## GaHfMoO6 (space group P4_2nm)
HSE06 hybrid DFT results
calculated smallest direct gap: 2.31 eV

## KTl2V3F12 (space group R-3m)
HSE06 hybrid DFT results
calculated E_gap: 3.11 eV

## Ba2Ca2Sb2Se (space group I4/mmm)
r2SCAN+rVV10 results
first-order pressure coefficient of the electronic gap: -50.2 meV/GPa
calculated band-gap deformation potential dE_g/d ln V: 1.84 eV
calculated change in the smallest direct energy gap per unit volumetric strain: 1.73 eV
bulk modulus: 36.6 GPa

## C12A7 electride (Ca6Al7O16) (space group I-43d)
r2SCAN meta-GGA results
remark: metallic, and in good metals electrons carry most of the heat
bulk/shear modulus ratio: 1.95
P-wave velocity VP: 8.17 km s⁻¹
transverse speed of sound: 4.51 km s⁻¹
average sound velocity: 5.03 km s⁻¹
Debye characteristic temperature: 608 K
minimum lattice thermal conductivity κ_min: 1.6 W/m·K

## K6AmO6 (space group R-3)
r2SCAN shifted to the HSE06 gap results
ordinary index no at 589 nm (E ⊥ c): 1.92
n (E ∥ c, λ = 589 nm): 1.88

## CaPtH2F8 (space group C2/m)
r2SCAN+rVV10 results
atomic volume: 12.5 Å³ per atom

## Pd4Cu3In (space group I4/mmm)
r2SCAN meta-GGA results
C_abs/V of a small sphere in water (400–700 nm): 21 μm²/μm³
C_abs/V of a small sphere in water (700–1350 nm): 5.0 μm²/μm³

## Ba2Ti6O11N2 (space group Cm)
r2SCAN meta-GGA results
ΔE(VB1–VB2): 0.15 eV

## BaCu2Te2 (space group I4/mmm)
r2SCAN with spin–orbit coupling results
VB spin splitting: 0.00 meV
α (VB spin splitting): 0.00 eV Å
spin-splitting energy ΔE (CB): 0.00 meV
spin-splitting coefficient αCB: 0.00 eV Å

## barium metatantalate (BaTa2O6) (space group Pbam)
r2SCAN meta-GGA results
elastic modulus c11: 215 GPa
elastic modulus c12: 114 GPa
elastic modulus c13: 109 GPa
elastic modulus c22: 148 GPa
elastic modulus c23: 47.2 GPa
elastic modulus c33: 439 GPa

## HfZrPd3 (space group C2/m)
r2SCAN meta-GGA results
reflectivity (450 nm): 41 %
reflectivity (550 nm): 39 %
reflectivity (633 nm): 43 %
reflectivity (650 nm): 43 %

## In13Bi3 (space group Amm2)
r2SCAN meta-GGA results
nearest-neighbour spacing d(In–In): 3.18 angstrom
closest In–Bi contact distance: 3.19 angstrom